Simulation summary

When an In atom (bonded to 5 O; 2.65 Å from the defect) at interstitial H (charge +1; as a hydroxyl; nearest metals Zn at 2.5 Å, Ga at 2.6 Å, Zn at 2.6 Å, In at 2.6 Å and In at 2.8 Å) in low-density amorphous InGaZnO4 (4.75 g/cm³) is calculated with LAK on r²SCAN geometries (remark: such values missed their lab check, which had only other elements; a learned potential made the glass), the quadrupole coupling constant C_Q of ¹¹⁵In is 349 MHz.